Simulation summary

DFT (r2SCAN) predicts that SrMgCdH6 in No. 149 (remark: doubtful: the cell and its end members may not have kept one structure) has a ΔE_mix vs. P-31m SrMg2H6 and P-31m SrCd2H6 of -1.540 meV atom⁻¹.